DFT results

[HSE06] tetragonal AgCu₂I₄ in I-4, neutral Ag-on-Cu antisite (site 1 of 2), 35-atom cell, μi = μi(pure element) (remark: doubtful: it includes the strain energy of another functional's geometry): energy of formation = 0.15 eV
[r2SCAN+rVV10] tetragonal BaIrPdIn₂ in P4/nmm, neutral In vacancy (4-fold site), 30-atom cell, μi = μi(pure element): energy of formation = 2.70 eV
[HSE06] tetragonal ordered In₀.₁₂₅Ga₀.₆₂₅Al₀.₂₅N in P-4m2, neutral N vacancy (next to 1 Al, 2 Ga and 1 In), 32-atom cell, μi = μi(pure element) (remark: doubtful: it includes the strain energy of another functional's geometry): energy of formation = 3.89 eV
[r2SCAN+D3(BJ)] tetragonal ScPd₁₄Ag in P4/mmm, neutral Pd vacancy (site 2 of 5), 32-atom cell, μi = μi(pure element): energy of formation = 1.21 eV
[LDA] orthorhombic Sc₅Sb₄Bi in Immm, neutral Sc vacancy (site 2 of 3), 30-atom cell, μi = μi(pure element) (remark: doubtful: it includes the strain energy of another functional's geometry): energy of formation = 4.04 eV
[r2SCAN] triclinic ordered Ga₀.₇Al₀.₃ in P-1, neutral Ga vacancy (site 3 of 4), supercell of 30 atoms, under gallium-rich conditions: energy of formation = 0.05 eV
[HSE06] trigonal Cs₃As₂Cl₉ in P-3m1, neutral Cs vacancy (site 2 of 2), 28-atom cell, μi = μi(pure element) (remark: doubtful: it includes the strain energy of another functional's geometry): energy of formation = 4.79 eV
[HSE06] tetragonal Ta₃Ru₂Al in P4/mmm, neutral Ru vacancy, 24-atom cell, μi = μi(pure element) (remark: doubtful: it includes the strain energy of another functional's geometry): energy of formation = 2.91 eV